DFT results

4H polytype of SiC (P6₃mc) with titanium substituted for 6.25% of its silicon atoms (3.0×10²¹ dopants per cm³), periodic array of neutral dopants, site beside 4 C (quasi-cubic), at the undoped r2SCAN lattice, site symmetry 3m, no spin-orbit coupling
functional: TASK on r²SCAN geometries
remark: not checked against measurements; another form is close in energy, and other methods may prefer it
mean energy of the Ti d level in the conduction band (above the valence band edge): 3.86 eV
bottom of the Ti d level in the conduction band (above the valence band edge): 2.99 eV
top of the Ti d level in the conduction band (above the valence band edge): 6.23 eV
filling of the Ti d level in the conduction band: 0.0 %
share on Ti of the Ti d level in the conduction band: 64 %